r²SCAN+D3(BJ) predicts that the N(P) defect (site 1 of 3) in Ga₇P₃As₂Sb₂ [No. 8] (site fraction 1/9) has a calculated E_gap (HOMO-LUMO) of 0.000 eV.

HSEsol predicts that the P(O) defect (4-fold site) in strontium stannate [No. 74] (16.7% P-doped) has a calculated E_gap (HOMO-LUMO) of 0.157 eV, a total spin magnetic moment of the cell of 1 Bohr magnetons and a largest single-site spin moment (m_max) of 0.539 Bohr magnetons.

HSE06 predicts that pyrite-type palladium pernitride has a calculated E_gap (HOMO-LUMO) of 0.174 eV.

HSE06 predicts that Sn₅Ge₈Si [No. 8] has a calculated E_gap (HOMO-LUMO) of 0.145 eV.

GGA-PBEsol predicts that In₆ReSe₇ [No. 1] (pair arrangement: intermediate) has a calculated E_gap (HOMO-LUMO) of 0.065 eV.

GGA-PBEsol predicts that the Sb(Ge) defect (site 5 of 7) in Ge₇C [No. 44] (site fraction 1/28) has a calculated E_gap (HOMO-LUMO) of 0.000 eV.

vdW-DF-cx gives In₃Al₃As₄Sb₂ [No. 8] a calculated E_gap (HOMO-LUMO) of 0.000 eV.

HSE06 gives the As(N) defect (site 7 of 8) in Ga₂AlB₅N₈ [No. 160] (12.5% As-doped) a calculated E_gap (HOMO-LUMO) of 0.000 eV.

DD-r²SCANH gives the F(O) defect (site 2 of 3) in BaO₆Cl₂ [No. 43] (site fraction 1/24) a calculated E_gap (HOMO-LUMO) of 5.569 eV, a total spin magnetic moment of the cell of 1 Bohr magnetons and a largest single-site spin moment (m_max) of 0.255 Bohr magnetons.

HSE06 predicts that the Ti(Sc) defect in ScIn₂N₃ [No. 164] (site fraction 1/4) has a calculated E_gap (HOMO-LUMO) of 1.040 eV, a total spin magnetic moment of the cell of 1 Bohr magnetons and a largest single-site spin moment (m_max) of 0.775 Bohr magnetons.

SG4 gives Pb₆SnSe₄Te₃ [No. 8] a calculated E_gap (HOMO-LUMO) of 0.193 eV.

HSE06 predicts that BaAuSb [P63/mmc] has a calculated E_gap (HOMO-LUMO) of 0.000 eV.

HSE03 predicts that the Mn(Li) defect (6-fold site) in Li₄HgP₂ [No. 166] (site fraction 1/16) (remark: doubtful: the moment doesn't fit the electron count, so bands are partly filled on this k-mesh) has a calculated E_gap (HOMO-LUMO) of 0.000 eV, a total spin magnetic moment of the cell of 4.25 Bohr magnetons and a largest single-site spin moment (m_max) of 4.258 Bohr magnetons.

HSE06 predicts that Mo substituting for Lu in M'-LuTaO4 [P2/c] (1 in 4) has a calculated E_gap (HOMO-LUMO) of 3.093 eV, a total spin magnetic moment of the cell of 3 Bohr magnetons and a largest single-site spin moment (m_max) of 2.519 Bohr magnetons.

GGA-PBEsol gives the Te(Al) defect (site 1 of 2) in strontium dialuminate [No. 15] (site fraction 1/8) a calculated E_gap (HOMO-LUMO) of 0.564 eV.

optPBE-vdW predicts that the Ge(In) defect in YCu₄In [No. 216] (site fraction 1/8) has a calculated E_gap (HOMO-LUMO) of 0.000 eV.